DFT results

compound & space group & system & functional & remark & result \\
\hline
C7H9Cl4Hg2NO(100) & P-1 & outermost layer H, subsurface Cl, O, H, Cl, C, H and HgC3H3, from the bulk band edges & DFT-HSE06 & - & electron affinity 3.88 eV \\
V3Cr2Ga(001) & P4/mmm & outermost layer Ga, subsurface V and, on the other side, outermost layer V, subsurface Cr & DFT-r2SCAN & - & mean surface energy 2.11 J/m²; mean tensile surface stress averaged over directions 3.0 N/m \\
CaSnTeO6(0001) & P-31c & outermost layer a half-occupied layer of Ca, subsurface 3 O, from the bulk band edges & DFT-r2SCAN & - & electron affinity 2.41 eV \\
Cu2GaAlTe4 & I-4 & Si-on-Ga substitution & r2SCAN+rVV10 with HSE06 band edges & - & zero phonon line (hole capture at charge 0) 1.12 eV; relaxation energy (hole capture at charge 0) 0.18 eV; mean phonon energy (hole capture at charge 0) 20 meV; lower bound on the Huang Rhys factor (hole capture at charge 0) 9.3; classical barrier to nonradiative capture (hole capture at charge 0) 1.18 eV; emission peak if radiative (hole capture at charge 0) 0.93 eV \\
orthorhombic PdS2 & Pbca & - & r2SCAN+rVV10 & - & nearest neighbours (S–S) 2.09 Å; nearest neighbours (Pd–S) 2.33 Å \\
ZnSbAsO6(10-13) & P-31c & outermost layer a half-occupied layer of O, subsurface O, As, O, Zn, O, As, O, 2 O and SbO2, from the bulk band edges & DFT-HSE06 & - & electron affinity 5.74 eV \\
L12 TiPt3 & Pm-3m & neutral Pt vacancy, Pt-rich & DFT-r2SCAN & - & unrelaxed formation energy 2.15 eV; change of net moment 0.0 μB \\
Ba2AgSb & Fm-3m & Te-on-Sb substitution, in the growth that favours it most & r2SCAN+rVV10 with HSE06 band edges & - & formation energy with Fermi level at valence band top (charge +1) 0.77 eV; formation energy with Fermi level at valence band top (charge 0) 1.25 eV \\
zinc-blende boron monoarsenide & F-43m & diffusion of interstitial He, charge state 0 & DFT-HSE06 & - & migration barrier (in all three dimensions) 1.26 eV \\
PdAuIn2(0001) & P-3m1 & outermost layer a half-occupied layer of Au, subsurface In & DFT-r2SCAN & - & tensile surface stress averaged over directions 0.5 N/m \\
caesium hexafluoroantimonate (CsSbF6) & R-3 & O-on-F substitution, in the growth that favours it most & r2SCAN with HSE06 band edges & - & formation energy with Fermi level at valence band top (charge +1) 0.18 eV; formation energy with Fermi level at valence band top (charge 0) 2.01 eV; formation energy with Fermi level at valence band top (charge -1) 7.14 eV \\
K5AuP2 & P63/mmc & self-trapped electron & r2SCAN+rVV10 & no self-trapped carrier was found & trapping energy 0.00 eV \\
SrSnO3 & Cmcm & Sn vacancy & r2SCAN with HSE06 band edges & - & transition level above valence band (-3/-4) 2.90 eV; transition level below conduction band (-3/-4) 1.23 eV \\
(V0.25Ga0.75)2O3 & R-3c & random substitutional alloy & DFT-HSE06 & - & theoretical band gap 3.08 eV \\
C2H8Br3CuNO(011) & P-1 & outermost layer Cu, subsurface OH & r2SCAN+rVV10 & - & moment within spheres of topmost atoms (Cu) 0.46 μB \\
4H-carborundum & - & O-on-C substitution complexed with a P-on-C substitution & DFT-HSE06 & - & net spin moment (charge +3) 0 μB; net spin moment (charge +1) 0 μB \\